Computed values

We ran DFT-r2SCAN on Ga4In in I4/mmm and found that its interband ε2 (3 eV) is 14 and its interband ε2 (5 eV) is 2.3.
When GaPt3B in P2_1/m is calculated with DFT-r2SCAN, the interband ε2 (3 eV) is 13 and the interband ε2 (5 eV) is 9.8.
When Zn17Y2 in R-3m is calculated with DFT-r2SCAN, the interband ε2 (0.5 eV) is 92, the interband ε2 (0.75 eV) is 65, the interband ε2 (1 eV) is 42, the interband ε2 (1.25 eV) is 29, the interband ε2 (1.5 eV) is 28 and the interband ε2 (2 eV) is 28.
We ran DFT-r2SCAN on YPtGe in Pnma and found that its interband ε2 (3 eV) is 12 and its interband ε2 (5 eV) is 9.7.
We ran DFT-r2SCAN on Ta2FeAl3 in P63/mmc and found that its interband ε2 (3 eV) is 17 and its interband ε2 (5 eV) is 8.3.
When Au4Ba3Sb2 in C2/m is calculated with r2SCAN+rVV10, the interband ε2 (3 eV) is 6.5 and the interband ε2 (5 eV) is 7.4.
We ran DFT-r2SCAN on Zn7MgCa2 in P-4m2 and found that its interband ε2 (0.5 eV) is 62, its interband ε2 (0.75 eV) is 35, its interband ε2 (1 eV) is 18, its interband ε2 (1.25 eV) is 15, its interband ε2 (1.5 eV) is 18 and its interband ε2 (2 eV) is 7.6.
We ran r2SCAN+rVV10 on Sn4AgSe5 in I4/m and found that its interband ε2 (0.5 eV) is 23, its interband ε2 (0.75 eV) is 10, its interband ε2 (1 eV) is 3.6, its interband ε2 (1.25 eV) is 3.8, its interband ε2 (1.5 eV) is 12 and its interband ε2 (2 eV) is 39.
When HfPdAuZn in F-43m is calculated with DFT-r2SCAN, the interband ε2 (0.5 eV) is 87, the interband ε2 (0.75 eV) is 69, the interband ε2 (1 eV) is 31, the interband ε2 (1.25 eV) is 17, the interband ε2 (1.5 eV) is 11 and the interband ε2 (2 eV) is 5.3.
We ran DFT-r2SCAN on Sn5InNi3 in P6/mmm and found that its interband ε2 (3 eV) is 17 and its interband ε2 (5 eV) is 5.9.
We ran DFT-r2SCAN on Ga2Ru2YC in P4/mmm and found that its interband ε2 (3 eV) is 11 and its interband ε2 (5 eV) is 10.
When Zn3AgLa4 in P4/mmm is calculated with DFT-r2SCAN, the interband ε2 (0.5 eV) is 68, the interband ε2 (0.75 eV) is 39, the interband ε2 (1 eV) is 31, the interband ε2 (1.25 eV) is 30, the interband ε2 (1.5 eV) is 26 and the interband ε2 (2 eV) is 19.
When AlZn2Sc6 in Immm is calculated with DFT-r2SCAN, the interband ε2 (3 eV) is 8.1 and the interband ε2 (5 eV) is 5.4.
When Pt2NiAl in I4/mmm is calculated with DFT-r2SCAN, the interband ε2 (0.5 eV) is 39, the interband ε2 (0.75 eV) is 27, the interband ε2 (1 eV) is 24, the interband ε2 (1.25 eV) is 26, the interband ε2 (1.5 eV) is 25 and the interband ε2 (2 eV) is 24.
We ran DFT-r2SCAN on Ni2LuSiH in Cmcm and found that its interband ε2 (3 eV) is 12 and its interband ε2 (5 eV) is 7.1.
We ran DFT-r2SCAN on NbN in P-62m and found that its interband ε2 (3 eV) is 19 and its interband ε2 (5 eV) is 9.5.
When Ag2CuMg in Fm-3m is calculated with DFT-r2SCAN, the interband ε2 (3 eV) is 5.4 and the interband ε2 (5 eV) is 3.3.
We ran DFT-r2SCAN on Pd2Rh2La3Ge4 in Immm and found that its interband ε2 (0.5 eV) is 72, its interband ε2 (0.75 eV) is 46, its interband ε2 (1 eV) is 34, its interband ε2 (1.25 eV) is 22, its interband ε2 (1.5 eV) is 17 and its interband ε2 (2 eV) is 9.8.
When Sc5SiO5 in C2/m is calculated with DFT-r2SCAN, the interband ε2 (0.5 eV) is 3.9, the interband ε2 (0.75 eV) is 2.3, the interband ε2 (1 eV) is 1.5, the interband ε2 (1.25 eV) is 2.1, the interband ε2 (1.5 eV) is 2.9 and the interband ε2 (2 eV) is 3.7.
We ran DFT-r2SCAN on Y6Ge2AsS3 in C2/m and found that its interband ε2 (3 eV) is 7.8 and its interband ε2 (5 eV) is 7.2.
We ran DFT-r2SCAN on Co5TiMg2B2 in P4/mbm and found that its interband ε2 (3 eV) is 14 and its interband ε2 (5 eV) is 8.6.
When Ag6Sc2Y in C2/m is calculated with DFT-r2SCAN, the interband ε2 (3 eV) is 10 and the interband ε2 (5 eV) is 6.7.
When Cu2Au2Bi in P4/mbm is calculated with DFT-r2SCAN, the interband ε2 (3 eV) is 13 and the interband ε2 (5 eV) is 6.2.
We ran DFT-r2SCAN on Au4Pd2La in I4/mmm and found that its interband ε2 (3 eV) is 11 and its interband ε2 (5 eV) is 7.2.
When Ru3ThSi2 in P6/mmm is calculated with DFT-r2SCAN, the interband ε2 (0.5 eV) is 57, the interband ε2 (0.75 eV) is 41, the interband ε2 (1 eV) is 31, the interband ε2 (1.25 eV) is 22, the interband ε2 (1.5 eV) is 16 and the interband ε2 (2 eV) is 17.
When Au5CaGe2 in Immm is calculated with DFT-r2SCAN, the interband ε2 (3 eV) is 10 and the interband ε2 (5 eV) is 6.0.
When Rh2SrSi in Pmmn is calculated with DFT-r2SCAN, the interband ε2 (3 eV) is 11 and the interband ε2 (5 eV) is 5.6.
When Pd9Sc2Ba in R-3m is calculated with DFT-r2SCAN, the interband ε2 (0.5 eV) is 51, the interband ε2 (0.75 eV) is 40, the interband ε2 (1 eV) is 38, the interband ε2 (1.25 eV) is 36, the interband ε2 (1.5 eV) is 34 and the interband ε2 (2 eV) is 21.
When RuNiCa2Si2 in P-4m2 is calculated with DFT-r2SCAN, the interband ε2 (0.5 eV) is 27, the interband ε2 (0.75 eV) is 18, the interband ε2 (1 eV) is 25, the interband ε2 (1.25 eV) is 25, the interband ε2 (1.5 eV) is 26 and the interband ε2 (2 eV) is 13.
When MoRh6Zn5 in Cmmm is calculated with DFT-r2SCAN, the interband ε2 (0.5 eV) is 58, the interband ε2 (0.75 eV) is 46, the interband ε2 (1 eV) is 35, the interband ε2 (1.25 eV) is 31, the interband ε2 (1.5 eV) is 29 and the interband ε2 (2 eV) is 32.
We ran DFT-r2SCAN on HfPd6Au2 in C2/m and found that its interband ε2 (3 eV) is 13 and its interband ε2 (5 eV) is 7.1.
We ran DFT-r2SCAN on La6CoNiSn2 in I4/mmm and found that its interband ε2 (0.5 eV) is 57, its interband ε2 (0.75 eV) is 37, its interband ε2 (1 eV) is 29, its interband ε2 (1.25 eV) is 32, its interband ε2 (1.5 eV) is 23 and its interband ε2 (2 eV) is 16.